Computed values

Formula; Space group; Theory; Phonon-screened direct-exciton binding energy E_b [eV]; Direct exciton radius a_X (lattice polarisation included) [angstrom]
CdSiSe2S; C2221, #20; Pollmann-Büttner model on r2SCAN, with the ions' screening; 0.0489; 18.0
RbGeBr3; R3m; Pollmann-Büttner model on r2SCAN+rVV10, with the ions' screening; 0.0028; 100.9
potassium tin selenide (K2SnSe3); Cmce, #64; Pollmann-Büttner model on r2SCAN+rVV10, with the ions' screening; 0.0817; 11.3
10H-lead iodide; -; Pollmann-Büttner model on r2SCAN+rVV10, with the ions' screening; 0.0689; 10.7
rubidium sodium telluride (Rb5Na3Te4); Pm, #6; Pollmann-Büttner model on r2SCAN+rVV10, with the ions' screening; 0.0996; 11.4
Ba2ZnSe3; Pnma; Pollmann-Büttner model on r2SCAN+rVV10, with the ions' screening; 0.0515; 13.1
LiInS2; Pna21; Pollmann-Büttner model on r2SCAN, with the ions' screening; 0.0843; 11.9
NaCl-type thallium iodide; -; Pollmann-Büttner model on r2SCAN+rVV10, with the ions' screening; 0.0314; 20.1